Formula & Space group & Method & Result \\
\hline
ScCoC₂ & #129 & derived from the RPA on formation and cohesion (on PBEsol's orbitals) & heat released on formation per unit weight in the random phase approximation 1.046 kJ/g \\
BaPbLaI₇ & #12 & r²SCAN & net magnetic moment μ 0.00 Bohr magnetons per atom \\
Ti₄Ni₂As₃ & #38 & r²SCAN & mean atomic volume 14.4 Å³/atom \\
SnGeSeS & #160 & r²SCAN & formation energy -0.32 eV per atom \\